Calculated properties

Crystal  Symmetry  System  Functional  Remark  Result
InGaZnO4  P2/m  vacancy of O next to a vacancy of O, with its cations ordered, on the O site with 2 Ga + 2 Zn neighbours at a mean 1.99 Å and the O site with 2 Ga + 2 Zn neighbours at a mean 1.99 Å, net spin 1 μB at charge +1 and 0 μB at charge 0, in a metastable form at charge +1  HISS  one charge is never the lowest (negative U); such values missed their lab check  vertical photoionization energy (electron release from charge 0) 2.27 eV; vertical emission energy if radiative (hole capture at charge 0) 1.77 eV
rutile (titanium dioxide)  -  Ag_Ti center, net spin 0 μB at charge +1 and 1 μB at charge 0  DD-r2SCAN  the same atoms are lower as another defect; depends on the cell's size; the host also self-traps holes; such values missed their lab check  vertical photoionization energy (hole release from charge +1) 1.60 eV
HfO2  Pca21  F on O's site, on the O site with 3 Hf neighbours at a mean 2.10 Å, net spin 0 μB at charge +1 and 1 μB at charge 0  HISS  one charge is never the lowest (negative U); such values missed their lab check  vertical photoionization energy (electron release from charge 0) 1.95 eV; vertical emission energy if radiative (hole capture at charge 0) 5.02 eV
m-zirconia  -  Cr_Zr center, net spin 1 μB at charge +1 and 2 μB at charge 0  DD-r2SCAN  the host also self-traps holes; such values missed their lab check  vertical photoionization energy (hole release from charge +1) 2.36 eV
zinc-blende SiGe  -  nearest-neighbor V_Si–F_i pair, an ordered alloy, net spin 2 μB at charge -1 and 1 μB at charge -2  HISS  the same atoms are lower as another defect; the spin is unsure; such values missed their lab check  vertical photoionization energy (electron release from charge -2) 0.23 eV; vertical emission energy if radiative (hole capture at charge -2) 1.12 eV
diamond cubic silicon  Fd-3m, no. 227  Ge_i center, net spin 1 μB at charge +1 and 0 μB at charge 0, in a metastable form at charge 0  DFT (r2SCAN)  one charge is never the lowest (negative U); such energies were too low in their lab check  vertical photoionization energy (electron release from charge 0) 0.62 eV; vertical emission energy if radiative (hole capture at charge 0) 0.15 eV
c-indium oxide  -  V_In center, on the In site with 6 O neighbours at a mean 2.19 Å, net spin 3 μB at charge +2 and 2 μB at charge +1  DFT (r2SCAN)  the same atoms are lower as another defect; the spin is unsure; one charge would lose its carrier to a band; the host also self-traps holes; such energies were too low in their lab check  vertical photoionization energy (hole release from charge +2) 0.37 eV
CuAu-I ordered InGaAs2  P-4m2, no. 115  Ga_As center, net spin 0 μB at charge 0 and 1 μB at charge -1  DD-r2SCAN  such values missed their lab check  vertical photoionization energy (electron release from charge -1) 0.30 eV; vertical emission energy if radiative (hole capture at charge -1) 0.35 eV
4H-silicon carbide  -  nearest-neighbor V_C–V_C pair, on the quasi-cubic site of C and the quasi-cubic site of C, net spin 1 μB at charge -1 and 0 μB at charge -2  DFT (r2SCAN)  such energies were too low in their lab check  vertical photoionization energy (electron release from charge -2) 0.60 eV; vertical emission energy if radiative (hole capture at charge -2) 2.00 eV
monoclinic gallium oxide  -  Mn_Ga center, on the Ga site with 6 O neighbours at a mean 2.00 Å, net spin 4 μB at charge 0 and 5 μB at charge -1  hybrid DFT (HSE06)  such energies were too low in their lab check  vertical photoionization energy (electron release from charge -1) 2.22 eV
α-alumina  -  V_O center, net spin 1 μB at charge -1 and 0 μB at charge -2  HISS  one charge is never the lowest (negative U); such values missed their lab check  vertical photoionization energy (electron release from charge -2) 2.42 eV; vertical emission energy if radiative (hole capture at charge -2) 7.02 eV
wurtzite AlN  P63mc  Sn on Al's site, net spin 1 μB at charge 0 and 0 μB at charge -1  DFT (r2SCAN)  one charge is never the lowest (negative U); such energies were too low in their lab check  vertical photoionization energy (electron release from charge -1) 2.32 eV; vertical emission energy if radiative (hole capture at charge -1) 2.59 eV
hexagonal lanthanum oxide  P-3m1, no. 164  Al_La center, net spin 0 μB at charge 0 and 1 μB at charge -1  HISS  depends on the cell's size; such values missed their lab check  vertical photoionization energy (electron release from charge -1) 1.54 eV
α-quartz silica  P3_221, no. 154  K_i center, net spin 0 μB at charge +1 and 1 μB at charge 0  DFT (r2SCAN)  one charge is never the lowest (negative U); such energies were too low in their lab check  vertical photoionization energy (electron release from charge 0) 3.40 eV; vertical emission energy if radiative (hole capture at charge 0) 3.20 eV
cubic diamond (carbon)  -  Ni_C center, net spin 3 μB at charge -1 and 2 μB at charge -2  DFT (r2SCAN)  such energies were too low in their lab check  vertical photoionization energy (electron release from charge -2) 0.31 eV; vertical emission energy if radiative (hole capture at charge -2) 4.05 eV
wurtzite gallium nitride  -  nearest-neighbor Ge_Ga–H_i pair, net spin 1 μB at charge +1 and 0 μB at charge 0, in a metastable form at charge 0  DFT (r2SCAN)  one charge is never the lowest (negative U); the pair isn't bound at some charges; such energies were too low in their lab check  vertical photoionization energy (electron release from charge 0) 1.23 eV; vertical emission energy if radiative (hole capture at charge 0) 1.14 eV